Task: estimate the r2SCAN+rVV10 result for KC6O3NH2Cl2 in P-1.
Answer: conduction-band effective mass at 26° from [11−1] 5.7 m_e, conduction-band effective mass at 10° from [111] 12 m_e and conduction-band effective mass at 28° from [1−10] 26 m_e

Task: estimate the r²SCAN result for calcium cobalt gold nitride (Ca2CoAuN) in P4/mmm.
Answer: calculated band gap in the presence of spin-orbit coupling 0.00 eV

Q: What does r2SCAN+rVV10 give for Rb2TeSe2 in Imm2?
A: The effective hole mass along the crystallographic c axis is 0.83 m_e, the a-axis hole mass mh,a is 1.6 m_e and the hole mass along the b-axis is 2.6 m_e.

Task: estimate the r2SCAN+U result for yttrium vanadium oxide (Y2V2O7) in P-1.
Answer: magnetic moment 0.18 μB per atom

Q: What does r²SCAN give for titanium bismuth hydride (Ti3BiH) in Pm-3m?
A: The V/N is 15.0 Å³ per atom.

Q: What does r2SCAN+U shifted to the HSE06 gap give for Sr4Fe2WMoO12 in P-1?
A: The long-wavelength index of refraction is 2.54, the electronic dielectric constant is 6.46, the n at 589 nm is 1.50, the long-wavelength Δn is 0.137, the birefringence (λ = 589 nm) is 1.273 and the E_onset (direct absorption, α = 1/μm) is 0.86 eV.

Task: estimate the r2SCAN+rVV10 result for rubidium bismuth indium sulfide (Rb3Bi2InS6) in C2/m.
Answer: modulus of the indium nuclear quadrupole coupling e²Qq/h 31.7 MHz and highest ν_NQR(In) 5.22 MHz

Q: What does r²SCAN give for intermetallic TbPdGa in Pnma?
A: The L* (CIELAB colour) is 77, the CIELAB a* is 4, the CIE b* is 11 and the CIELAB chroma C* is 11.

Task: estimate the HSE result for potassium erbium copper selenide (KEr2CuSe4) in Cmcm (remark: 4f levels left out).
Answer: calculated min. direct gap 1.97 eV

Q: What does r2SCAN+U give for LiCd2MoF8 in Cmmm?
A: The E_f is -2.68 eV per atom.

Task: estimate the r2SCAN+rVV10 result for HgGeSe in C2/m.
Answer: unscreened Drude plasma energy 1.73 eV, minimum unscreened ħω_p over polarizations 1.06 eV, energy of the lowest plasmon mode 14.31 eV, threshold photon energy ħω_ib for interband absorption 0.50 eV, solar absorptance at zero transmittance 58 % and VLT (10 nm film) 33 %

Task: estimate the r2SCAN+U result for KLiMn(CO3)(PO4) in P2_1.
Answer: EFG Vzz (K) -1.57 ×10²¹ V/m², EFG asymmetry (K) 0.54, modulus of the potassium nuclear quadrupole coupling e²Qq/h 2.28 MHz, highest ν_NQR(K) 1.20 MHz, EFG Vzz (Li) 0.162 ×10²¹ V/m² and EFG asymmetry (Li) 0.54